Calculated properties

r²SCAN+rVV10 run on Li3Ca3RhPd2(10-10) slab in P-62m, #189 finished: electron work function = 2.63 eV
LDA run on cobalt(II) telluride(001) slab in P4/nmm, #129, no spin finished: electron work function = 4.29 eV
r²SCAN run on NaZr6C2(0001) slab in R-3m, #166 finished: electron work function = 3.11 eV
r²SCAN run on ZrNiGe in Pnma, (210) surface, no spin finished: electron work function = 4.26 eV
r²SCAN run on HfZrC in Imma, (110) surface finished: electron work function = 3.60 eV
r²SCAN+rVV10 run on MgWN2(10-1) slab in P2_1/m, #11 finished: electron work function = 3.54 eV
r²SCAN+rVV10 run on Cs2Sc3O2N2 in P-3m1, (0001) surface finished: electron work function = 2.08 eV
r²SCAN+rVV10 run on KTi3Sn2Sb3 in P6/mmm, (0001) surface finished: electron work function = 3.36 eV
r²SCAN run on LaNiZn(101) slab in Pnma, #62, no spin finished: electron work function = 2.74 eV
GGA-PBEsol run on V6NiGe(111) slab in Pm-3, #200 finished: electron work function = 4.02 eV